orthorhombic GaInSSe(100) surface (Pmn2₁), 7.8 Å thick layer | PBEsol | calculated smallest direct gap 1.117 eV